NbPtS$_{3}$Se in #156 by rVV10 (remark: without LO-TO splitting) => top zone-centre optical mode 356 cm⁻¹
Cd$_{2}$MgZn$_{3}$O$_{6}$ in #1 by DFT (LDA) (remark: doubtful: it includes the strain energy of another functional's geometry) => formation energy from the elements -1.85 eV atom⁻¹